PBEsol gives a (110)-oriented surface of fcc Al (5.7 Å film) an average distance from each atom to its closest neighbor of 2.778 Å, a film thickness t from the outermost nuclear positions of 4.103 Å and a closest atom–atom distance of 2.778 Å. PBEsol predicts that a (001)-oriented surface of FeSi-type OsSi (7.1 Å film) has an average distance from each atom to its closest neighbor of 2.388 Å, a film thickness t from the outermost nuclear positions of 5.514 Å and a closest atom–atom distance of 2.340 Å. PBEsol predicts that a (0001)-oriented surface of β-N₄Si₃ (5.8 Å film) has an average distance from each atom to its closest neighbor of 1.663 Å, a film thickness t from the outermost nuclear positions of 4.835 Å and a closest atom–atom distance of 1.612 Å. PBE predicts that a (11-20)-oriented surface of ordered Sn₀.₅Ge₀.₅ in P6₃/mmc, no. 194 (4.1 Å film) has an average distance from each atom to its closest neighbor of 2.907 Å, a film thickness t from the outermost nuclear positions of 3.047 Å and a closest atom–atom distance of 2.907 Å. PBEsol gives a (111)-oriented surface of Fe in Fm-3m, no. 225 (9.8 Å film) (remark: doubtful) an average distance from each atom to its closest neighbor of 2.351 Å, a film thickness t from the outermost nuclear positions of 7.732 Å and a closest atom–atom distance of 2.336 Å. PBE gives the (010) surface of CuAl7 in Cmmm (5.8 Å film) an average distance from each atom to its closest neighbor of 2.675 Å, a film thickness t from the outermost nuclear positions of 5.484 Å and a closest atom–atom distance of 2.636 Å. PBEsol gives the (111) surface of Co3Fe in Pm-3m (6.0 Å film) an average distance from each atom to its closest neighbor of 2.442 Å, a film thickness t from the outermost nuclear positions of 3.971 Å and a closest atom–atom distance of 2.441 Å. PBE+D3(BJ) predicts that an ultrathin sheet of Bi₂Te₃ in R-3m, no. 166 (1 layer) has an average distance from each atom to its closest neighbor of 3.094 Å, a distance between the outermost atomic planes of 7.580 Å and a unit-cell parameter a of 4.351 Å. PBEsol predicts that a (001)-oriented surface of fcc Ir in Fm-3m, no. 225 (15.3 Å film) has an average distance from each atom to its closest neighbor of 2.671 Å, a film thickness t from the outermost nuclear positions of 13.24 Å and a closest atom–atom distance of 2.636 Å. PBE gives the (010) surface of In2GaAlSb4 in Cm (4.5 Å film) an average distance from each atom to its closest neighbor of 2.702 Å, a film thickness t from the outermost nuclear positions of 3.052 Å and a closest atom–atom distance of 2.644 Å. LDA predicts that a (0001)-oriented surface of MoRu₃ in P6₃/mmc, no. 194 (6.4 Å film) has an average distance from each atom to its closest neighbor of 2.572 Å, a film thickness t from the outermost nuclear positions of 4.129 Å and a closest atom–atom distance of 2.552 Å. LDA gives a (110) film of ScAlN2 (about 8 Å thick ({100} on the underlying cubic axes), with Ga for the outermost Sc) an average distance from each atom to its closest neighbor of 2.036 Å, a distance between the outermost atomic planes of 6.492 Å and a substituent–host nearest-neighbor distance in the film of 2.029 Å. r2SCAN gives a (001)-oriented surface of Bi₂Ca in Cmcm, no. 63 (6.8 Å film) an average distance from each atom to its closest neighbor of 3.236 Å, a film thickness t from the outermost nuclear positions of 4.759 Å and a closest atom–atom distance of 3.039 Å. PBEsol predicts that the (010) surface of Li2PdO2 in Immm (7.6 Å film) has an average distance from each atom to its closest neighbor of 1.927 Å, a film thickness t from the outermost nuclear positions of 5.654 Å and a closest atom–atom distance of 1.885 Å. PBEsol gives a (001)-oriented surface of GeSiTi in C2/c, no. 15 (8.6 Å film) an average distance from each atom to its closest neighbor of 2.546 Å, a film thickness t from the outermost nuclear positions of 6.852 Å and a closest atom–atom distance of 2.466 Å. PBE gives the (110) surface of NaGe2N3 in Cmc21 (15.1 Å film) an average distance from each atom to its closest neighbor of 1.919 Å, a film thickness t from the outermost nuclear positions of 14.02 Å and a closest atom–atom distance of 1.782 Å. PBE+D3(BJ) gives an ultrathin sheet of CuO₂Sn in P4mm, no. 99 (1 layer) an average distance from each atom to its closest neighbor of 2.022 Å, a distance between the outermost atomic planes of 1.562 Å and a unit-cell parameter a of 3.821 Å. PBE predicts that the (010) surface of TiSi in Cmmm (10.5 Å film) has an average distance from each atom to its closest neighbor of 2.643 Å, a film thickness t from the outermost nuclear positions of 8.552 Å and a closest atom–atom distance of 2.642 Å. PBEsol gives an ultrathin sheet of GaIn₅Te₆ an average distance from each atom to its closest neighbor of 2.740 Å, a distance between the outermost atomic planes of 5.634 Å, a unit-cell parameter a of 4.229 Å, a cell length b of 21.99 Å and a mean nearest-neighbour (NN) distance of tellurium for a coordination number of 3 of 2.803 Å. r2SCAN gives a (100)-oriented surface of OSeTh in P4/nmm, no. 129 (10.0 Å film) an average distance from each atom to its closest neighbor of 2.563 Å, a film thickness t from the outermost nuclear positions of 8.249 Å and a closest atom–atom distance of 2.254 Å. PBE predicts that a (001)-oriented surface of As₃IZn₂ in C2/c, no. 15 (7.7 Å film) has an average distance from each atom to its closest neighbor of 2.499 Å, a film thickness t from the outermost nuclear positions of 7.256 Å and a closest atom–atom distance of 2.419 Å. PBEsol predicts that a (11-20)-oriented surface of AsGaInSb in P3m1, no. 156 (6.4 Å film) has an average distance from each atom to its closest neighbor of 2.533 Å, a film thickness t from the outermost nuclear positions of 4.828 Å and a closest atom–atom distance of 2.409 Å. PBE predicts that the (010) surface of W2Si3Ge in Amm2 (6.9 Å film) has an average distance from each atom to its closest neighbor of 2.544 Å, a film thickness t from the outermost nuclear positions of 5.200 Å and a closest atom–atom distance of 2.478 Å. PBEsol gives a (111) film of Co (about 10 Å thick, with Pd for the outermost Co) an average distance from each atom to its closest neighbor of 2.437 Å, a distance between the outermost atomic planes of 8.392 Å and a substituent–host nearest-neighbor distance in the film of 2.632 Å.